Simulation summary

- amorphous InGaZnO_x (In/Ga/Zn molar ratio 2/1/1), O atom (bonded to 1 In, 2 Ga and 1 Zn; to 1 In and 2 Ga without the defect; 3.40 Å from the defect) at an O vacancy (charge +2; the missing O was bonded to 2 Ga and 1 Zn; nearest metals Zn at 2.0 Å, Ga at 2.2 Å, Ga at 2.3 Å, Ga at 2.5 Å and Ga at 3.3 Å): DFT-r2SCAN (remark: such values missed their lab check; a learned potential made the glass) oxygen-17 quadrupolar coupling C_Q 3.44 MHz, asymmetry parameter of the nuclear quadrupole interaction 0.84
- amorphous In-Ga-Zn oxide (In:Ga:Zn = 2:3:1), O atom (bonded to 1 In and 2 Ga at 1.84 to 2.16 Å), defect-free, quenched sample 1: r2SCAN with semicore states (remark: such values missed their lab check; a learned potential made the glass) oxygen-17 quadrupolar coupling C_Q 4.75 MHz
- amorphous In-Ga-Zn oxide (In:Ga:Zn = 5:1:6), O atom (bonded to 4 In; 2.48 Å from the defect) at an O vacancy (charge +2; the missing O was bonded to 4 In; nearest metals In at 1.8 Å, In at 2.2 Å, In at 2.2 Å, In at 2.8 Å and In at 3.6 Å): HSE06 on r2SCAN geometries (remark: such values missed their lab check; a learned potential made the glass; includes a lasting rearrangement of the glass) oxygen-17 quadrupolar coupling C_Q 3.18 MHz
- amorphous InGaZnO_x (In/Ga/Zn molar ratio 2/2/1), O atom (neighbours In at 2.08 Å (which has 6 O), In at 2.13 Å (5 O), In at 2.14 Å (6 O), In at 2.55 Å (6 O); 2.46 Å from the defect) at interstitial H (charge -1; as H on metal; nearest metals In at 1.9 Å, In at 2.0 Å, Ga at 2.8 Å, Ga at 3.0 Å and In at 3.3 Å): HSE06 on r2SCAN geometries (remark: such values missed their lab check; a learned potential made the glass; usually not the lowest form at this charge) oxygen-17 quadrupolar coupling C_Q 3.07 MHz, asymmetry parameter of the nuclear quadrupole interaction 0.20